DFT results

| Formula | System | Functional | Remark | Assigned motion's contribution to the vibrational band [%] |
|---|---|---|---|---|
| hydroxylated m-HfO2(-111) with 2.3 terminal and 2.3 bridging OH groups per nm² | band of the wag of CH2 bonded to two C (one mode per cell) at the reacting site after the step O-H* + Si(nPr)Cl3 → O-Si(nPr)Cl2* + HCl, 1.3 nm² cell | r²SCAN+rVV10 | the product may have lower forms | 66 |
| Si(100)-(2×1), with one H on each dimer atom | band of the rock of CH3 bonded to C (mixed with the bend of CH bonded to two C and Hf; the higher in wavenumber of 2 such; 2 modes per cell) at the reacting site after the step Si-H* + Hf(MeCp)2Me(OMe) → Si-Hf(MeCp)2(OMe)* + CH4, 1.2 nm² cell | r²SCAN+rVV10 | the product may have lower forms | 64 |
| SiO2(101) (α-cristobalite, 4.9 single silanols/nm²) | band of the bend of OH bonded to Si (mixed with the Si-O stretch of OH bonded to Si; motion of the slab's own bonds; the higher in wavenumber of 2 such; one mode per cell) at the reacting site before the step O-MoOCl3* + H → O-MoOCl2* + HCl (earlier: MoOCl4 binds at O-H and loses Cl as HCl), 1.6 nm² cell | r²SCAN+rVV10 | - | 39 |
| Mo(110) with no preadsorbed species | band of the rock of CH3 bonded to three Mo (mixed with the symmetric Mo-C stretch of CH3 bonded to three Mo; the lower in wavenumber of 2 such; one mode per cell) at the reacting site after the step NMe2* → NMe* + CH3* (earlier: NMe2 is adsorbed alone), 1.1 nm² cell | r²SCAN+rVV10 | the product may have lower forms | 77 |
| β-Si3N4(0001) covered with NH2 (6.0 nm⁻²) and NH (6.0 nm⁻²) | band of the antisymmetric deformation of CH3 bonded to N (mixed with the antisymmetric deformation of CH3 bonded to C; 2 modes per cell) at the reacting site after the step N-Hf(NH2)(NEtMe)2* + NH3 → N-Hf(NH2)2(NEtMe)* + HNEtMe (earlier: Hf(NEtMe)4 binds at N-H and loses NEtMe as HNEtMe, then NH3 replaces the grafted group's NEtMe with NH2, releasing HNEtMe), 1.5 nm² cell | r²SCAN+rVV10 | the product may have lower forms | 74 |